| Crystal | Symmetry | System | Functional | Energy relative to the unstrained structure [meV per atom] | Axial stress under uniaxial loading (tensile positive) [GPa] |
|---|---|---|---|---|---|
| willemite-II trisilicon tetranitride | I-43d | [111] axis strained uniaxially by +1.5% | DFT (PBEsol) | 3.135 | 7.179 |